- MnFe3Co3Pt (Pmm2), +2.4% biaxial strain in the (010) plane: r2SCAN meta-GGA volume per atom 12.7 Å³ per atom
- AsCaNSr2 (Imma): r2SCAN meta-GGA volume per atom 24.7 Å³ per atom
- Sc2CuIn3 (P3m1): PET-OMAD-S (machine-learned potential) volume per atom 20.6 Å³ per atom
- C4NNb5 (R-3m): r2SCAN meta-GGA volume per atom 11.2 Å³ per atom